Calculated properties

ordered Mg₀.₅Zn₀.₅SnO₃ (R3), under biaxial strain of +2% in the (112̄0) plane by rigid-ion Morse (force field) => cell volume per atom 12 A^3/atom
In₄Cu₃Au (P2/m) by DFT (PBE) => cell volume per atom 21 A^3/atom
Ta4BC (I422) by DFT (PBE) => cell volume per atom 13 A^3/atom
SnInAg₂ (P4/mmm) by DFT (PBEsol) => mean density of states in a window of roughly ±0.2 eV centred on EF 0.325 states/eV per atom, ⟨vF⟩ 11.57 10⁵ m/s
Ta₃Hf₂C₅ (C2/m), uniaxial [010] strain of -1% by PET-MAD-S 1.6 (machine-learned potential) => E_strain 2.240 meV/atom, applied uniaxial stress (σ > 0 for tension) -6.060 GPa
Bi₂MnSr (I4̄m2), +2.25% [110] uniaxial strain, lateral dimensions fixed by DFT (PBEsol) => total magnetic moment per atom 0.0 Bohr magnetons per atom
RbOH (Cmcm), under biaxial strain of +1% in the (001) plane by PW91 => calculated bandgap 2.9 eV
FeCa₂SbO₆ (P2₁/m), under biaxial strain of +4.5% in the (100) plane by DFT (PBE) (remark: not the ground state) => maximum local spin moment 3.934 Bohr magnetons, E_strain 33.46 meV/atom, average in-plane normal stress (+ tensile, − compressive) 9.736 GPa